| Compound | System | Functional | Remark | Molecular adsorption energy (negative if bound) [eV] |
|---|---|---|---|---|
| bare Cu(111) surface | HfI4 adsorbed, 0.88 nm² of surface per supercell | RPBE//r2SCAN+rVV10 | not checked against measurements | 0.05 |
| bare W(110) surface | HfI4 adsorbed on a full inhibitor layer of (dimethylamino)trimethylsilane (bound by SiMe3(NMe2) → SiC5H14N* + ½ H2; 2.0 per nm²), less one molecule per cell,, 1.48 nm² of surface per supercell | rev-vdW-DF2//r2SCAN+rVV10 | not checked against measurements | -4.31 |
| methylated amorphous SiO2 with 2.8 Si-CH3/nm² and 1.4 OH/nm² (model of SiOCH) | (1,3-cyclohexadiene)(p-cymene)ruthenium adsorbed on a full inhibitor layer of (dimethylamino)trimethylsilane (bound by SiMe3(NMe2) + H* → SiC3H9* + C2H7N; 0.7 per nm²), 1.45 nm² of surface per supercell | r2SCAN+rVV10 | not checked against measurements; one patch of a glass that a learned potential made; the slab may have a lower form | -0.81 |
| bare Ru(0001) surface | (1-ethyl-1,4-cyclohexadiene)(ethylbenzene)ruthenium adsorbed on a full inhibitor layer of butanal (bound by butanal → C4H7O* + ½ H2; 3.8 per nm²), 1.57 nm² of surface per supercell | optB88-vdW//r2SCAN+rVV10 | not checked against measurements | -1.09 |
| amorphous Si3N4 with surface densities of 4.3 NH2 and 4.3 NH per nm² | trichloro(cyclopentadienyl)hafnium adsorbed on a full inhibitor layer of acetic acid (bound by AcOH + NH2* → C2H3O2* + NH3; 4.3 per nm²), less one molecule per cell,, 1.16 nm² of surface per supercell | HSE06-D3(BJ)//r2SCAN+rVV10 | not checked against measurements; one patch of a glass that a learned potential made; the slab has a lower form | -1.54 |
| amorphous Ta2O5 with 4.7×10¹⁴ OH/cm² | HfCl4 adsorbed on a full inhibitor layer of butanethiol (bound by BuSH + OH* → C4H9S* + H2O; 3.1 per nm²), less one molecule per cell,, 1.27 nm² of surface per supercell | ωB97M-V//r2SCAN+rVV10 | not checked against measurements; includes a rearrangement of the surface; one patch of a glass that a learned potential made; the slab has a lower form | -1.93 |
| AlN(0001), with NH2 on three in four of the top Al atoms and NH3 on the rest, carrying the product of Mo(CO)6 → Mo(CO)5* + CO | H2 adsorbed, 1.00 nm² cell | rev-vdW-DF2//r2SCAN+rVV10 | not checked against measurements; the polar slab has an unscreened field | -0.08 |
| bare (010) surface plane of NiSi (Pnma indexing, shortest cell edge along b) | tricarbonyl(trimethylenemethane)ruthenium adsorbed on a full inhibitor layer of (dimethylamino)trimethylsilane (bound by SiMe3(NMe2) → SiC5H14N* + ½ H2; 0.9 per nm²), 1.13 nm² of surface per supercell | optB88-vdW//r2SCAN+rVV10 | not checked against measurements; the slab has a lower form | -0.86 |
| a-MoO3 with 4.1 OH/nm² (Mo native oxide model) | HfCl4 adsorbed on a full inhibitor layer of butylphosphonic acid (bound by BuPO3H2 + OH* → PC4H10O3* + H2O; 3.4 per nm²), 1.46 nm² of surface per supercell | rev-vdW-DF2//r2SCAN+rVV10 | not checked against measurements; a structure isn't fully relaxed; includes a rearrangement of the surface; one patch of a glass that a learned potential made | -1.04 |
| bare Mo(110) surface | Mo(CO)6 adsorbed on a full inhibitor layer of butylphosphonic acid (bound by BuPO3H2 → PC4H10O3* + ½ H2; 5.9 per nm²), 1.54 nm² of surface per supercell | rev-vdW-DF2//r2SCAN+rVV10 | not checked against measurements; its electronic state is in doubt | -0.29 |
| bare TiN(100) | dicarbonyl(methylcyclopentadienyl)(nitrosyl)molybdenum adsorbed on a full inhibitor layer of bis(dimethylamino)dimethylsilane (bound by SiMe2(NMe2)2 → SiC4H12N* + C2H6N*; 1.1 per nm²), less one molecule per cell,, 1.78 nm² cell | r2SCAN+rVV10 | not checked against measurements; its electronic state is in doubt | -3.07 |
| buckled-dimer p(2×2) phase of the clean Si0.5Ge0.5 (100) face | GeH4 adsorbed, 1.22 nm² of surface per supercell | optB88-vdW//r2SCAN+rVV10 | not checked against measurements; one random arrangement of the alloy | -0.43 |
| amorphous Al2O3 with 7.2×10¹⁴ OH/cm² | (benzene)(1,3-cyclohexadiene)ruthenium adsorbed, 1.11 nm² of surface per supercell | HSE06-D3(BJ)//r2SCAN+rVV10 | not checked against measurements; includes a surface proton's move; one patch of a glass that a learned potential made; the slab has a lower form | -1.10 |
| bare Pt(111) surface | HfCl4 adsorbed on a full inhibitor layer of butanethiol (bound by BuSH → C4H9S* + ½ H2; 5.4 per nm²), less one molecule per cell,, 1.67 nm² of surface per supercell | r2SCAN+rVV10 | not checked against measurements | -0.46 |
| monoclinic ZrO2(-111), hydroxylated (4.5 bridging OH per nm²) | tetrakis(dimethylamido)hafnium adsorbed on a full inhibitor layer of aniline (bound by aniline + OH* → C6H6N* + H2O; 2.3 per nm²), less one molecule per cell,, 1.33 nm² of surface per supercell | ωB97M-V//r2SCAN+rVV10 | not checked against measurements | -1.27 |
| amorphous HfO2 with 6.7×10¹⁴ OH/cm² | SnCl4 adsorbed, 1.19 nm² of surface per supercell | HSE06-D3(BJ)//r2SCAN+rVV10 | not checked against measurements; one patch of a glass that a learned potential made | -2.29 |